formula	space group	theory	atomic volume [A^3/atom]
ScZrZn	P4/nmm	hybrid DFT (HSE06)	20.8